Computed values

CoBa$_2$Br$_6$ (space group P2$_1$/c, monoclinic) | r2SCAN+U+rVV10 shifted to the HSE06 gap | static refractive index n(0): 1.89 | ion-clamped dielectric constant: 3.58 | RI at 589 nm: 1.93 | Δn (long-wavelength limit): 0.018 | double refraction for 589 nm light: 0.018 | Abbe number V$_d$: 31
Cr$_4$BaS$_7$ (space group P2$_1$/c, monoclinic) | DFT-r2SCAN | m*$_{DOS}$ (electrons): 3.1 m_e | CB effective density of states at 300 K: 1.4e+20 cm^-3 | E(next same-spin CB) − E(lowest CB): 0.00 eV | hole effective mass: 2.6 m_e | density-of-states mass m$_d$* for holes: 2.9 m_e | N$_v$ at 300 K: 1.2e+20 cm^-3
Mg2HfO4 (space group C2/m) | DFT-r2SCAN | average electron effective mass: 0.57 m_e
Sr2Rh3Sn4 (space group Fmmm) | DFT-r2SCAN | volume per atom: 23.2 Å³/atom